Computed values

## ordered ZrS1.5Te0.5 (space group Pmn2_1), -2% (010) biaxial strain
rev-vdW-DF2 results
mean atomic volume: 24 Å3/atom

## W-Mo compound W5Mo2 (space group Fmmm), uniaxial [010] strain of +1.2%
MACE-MPA-0 (machine-learned potential) results
E(ε) − E(0): 2.560 meV per atom
uniaxial stress (tension positive): 4.275 GPa

## Ru-Cu-Ga compound RuCuGa4 (space group Pmmm)
MACE-MPA-0 (machine-learned potential) results
lowest zone-centre optic mode frequency (negative when imaginary): 69.67 1/cm

## Pd-Co compound PdCo3 (space group R-3m)
MACE-MPA-0 (machine-learned potential) results
remark: without LO-TO splitting
highest optical phonon frequency at Γ: 235 1/cm